When the recoil ejection of OH from the surface of monoclinic HfO2(-111), initially bare, with 0.8 HBr per nm² added (kick along the outward normal to the group OH as a whole, which has 2 O-Hf bonds to the surface and whose O lies 1.11 Å below the highest atom, 1.31 nm² cell at 0 K, one trajectory after a recoil of 7.527 eV) is calculated with r²SCAN molecular dynamics, the rise of the OH (at 69.89 fs) is 3.53 Å.